[PBEsol] Mg4Cl5F3 (P-43m) (remark: doubtful): direction-averaged hole mass m_h (harmonic mean) = 0.767 m_e
[PBE+U] macedonite (PTO), ε_biax = +0.8% in the (110) plane (remark: doubtful): m_e* = 1.08 m_e
[rigid-ion Morse (force field)] lithium metagermanate (Li2GeO3) (Cmc2_1), ε_biax = -0.8% in the (001) plane: energy relative to the unstrained structure = 0.518 meV per atom, average in-plane stress (σ_xx + σ_yy)/2 (tensile > 0) = -0.965 GPa
[r²SCAN+D4] high quartz (silica), biaxially strained by +2% in the (11-20) plane, cell otherwise fixed: energy relative to the unstrained structure = 10.17 meV per atom, average in-plane stress (σ_xx + σ_yy)/2 (tensile > 0) = 6.258 GPa